{"formula": "(010)-oriented Sr2ZnSbP surface", "sg": "#36", "xc": "r²SCAN", "surface energy [J/m2]": 0.65}